First-principles data

When ZrMoN$_2$ (P-6m2, hexagonal) is calculated with DFT (PBE) (remark: doubtful), the lattice parameter c is 5.650 Å.
We ran DFT (PBEsol) on TiBiRu2O6 (R3) (+3% biaxial strain in the (11-20) plane) and found that its lattice parameter c is 15.60 Å, its ρ is 7.874 g/cm^3, its average nearest-neighbor distance is 2.011 Å, its shortest bond length from Bi to its first coordination sphere is 2.194 Å, its maximum first-shell bond length around bismuth is 2.291 Å and its perpendicular strain ε$_⊥$ along the (11-20) normal is -4.344 %.
In experiments on Fe2B (I4/mcm), a = 5.08, c = 4.25 Å (tetragonal). When Fe$_2$B (diiron boride) (I4/mcm, tetragonal) is calculated with DFT-LDA (remark: doubtful), the lattice parameter c is 4.043 Å.
When AlBP$_2$ (P-6m2, hexagonal) is calculated with PBE+D3(BJ) (remark: doubtful), the lattice parameter c is 6.785 Å.
We ran DFT (PBE) on MgZn3O4 (I-42m) (-1.5% biaxial strain in the (100) plane) and found that its lattice parameter c is 9.101 Å, its ρ is 4.832 g/cm^3, its average nearest-neighbor distance is 1.986 Å, its shortest bond length from O to its first coordination sphere is 1.978 Å, its maximum first-shell bond length around oxygen is 2.002 Å and its perpendicular strain ε$_⊥$ along the (100) normal is 2.141 %.
As measured, unstrained PbZrO3 (Pbam) has a density of 8.3 g/cm³. We ran DFT (PBE) on PbZrO$_3$ (PZO) (P4mm, tetragonal) (-1.5% biaxial strain parallel to (100)) and found that its lattice parameter c is 4.254 Å, its ρ is 7.838 g/cm^3, its average nearest-neighbor distance is 2.146 Å, its shortest bond length from Pb to its first coordination sphere is 2.568 Å, its maximum first-shell bond length around lead is 2.588 Å and its perpendicular strain ε$_⊥$ along the (100) normal is 1.032 %.
When Pb2HfTiO6 (I4/m) (+1.5% uniaxial strain along [100]) is calculated with DFT (PBE), the lattice parameter c is 8.126 Å, the ρ is 9.139 g/cm^3, the average nearest-neighbor distance is 2.134 Å, the shortest bond length from Pb to its first coordination sphere is 2.665 Å, the maximum first-shell bond length around lead is 3.090 Å and the mean transverse normal strain is -0.413 %.
When LiSc$_2$Ga$_2$ (P4/mbm, tetragonal) (+1.2% biaxial strain parallel to (100)) is calculated with r2SCAN meta-GGA, the lattice parameter c is 4.159 Å, the ρ is 4.026 g/cm^3, the average nearest-neighbor distance is 2.717 Å, the shortest bond length from Sc to its first coordination sphere is 2.834 Å, the maximum first-shell bond length around scandium is 3.637 Å and the perpendicular strain ε$_⊥$ along the (100) normal is -1.078 %.